According to DFT-LDA, ordered Ge0.375Si0.625 (Cm, no. 8) (at 8 GPa) has an a-axis lattice constant of 14.05 Å, a cell parameter along the b axis of 3.762 Å, a c-axis lattice parameter of 6.511 Å, a ρ of 3.901 g/cm3 and a ⟨dNN⟩ of 2.301 Å. At the GGA-PBEsol level, Cu3S2Se (P-6m2) (-2.4% uniaxial strain along [0001]) shows an a-axis lattice constant of 3.810 Å, a c-axis lattice parameter of 16.16 Å, a ρ of 5.457 g/cm3, a ⟨dNN⟩ of 2.230 Å, a smallest first-neighbour distance of sulfur of 2.200 Å and a longest S–neighbour distance in the first coordination sphere of 2.278 Å. According to GGA-PBEsol, VNbO4 (Pc, no. 7) (-0.8% biaxial strain in the (001) plane) has an a-axis lattice constant of 5.490 Å, a cell parameter along the b axis of 4.662 Å, a c-axis lattice parameter of 5.569 Å, a ρ of 5.360 g/cm3, a ⟨dNN⟩ of 1.931 Å and a smallest first-neighbour distance of niobium of 1.921 Å. At the GGA-PBEsol level, ordered Si0.5Ge0.5 (Cc, no. 9) shows an a-axis lattice constant of 11.74 Å, a cell parameter along the b axis of 6.775 Å, a c-axis lattice parameter of 6.461 Å, a ρ of 3.907 g/cm3, a ⟨dNN⟩ of 2.374 Å and a conventional unit cell angle β of 90.03 degrees.